| Formula | Space group | Theory | Shear modulus of elasticity [GPa] | Tensile modulus [GPa] |
|---|---|---|---|---|
| Th2Sb | I4/mmm | DFT-r2SCAN | 31 | 82 |
| Na$_{2}$Li$_{5}$F$_{7}$ | P$\bar{1}$ | r²SCAN+rVV10 | 22 | 57 |
| hexagonal TmNi4B | P6/mmm | DFT-PBE | 79.3 | 205 |
| Os$_{3}$Sb$_{2}$As$_{4}$ | P2$_{1}$/c | DFT-r2SCAN | 116 | 282 |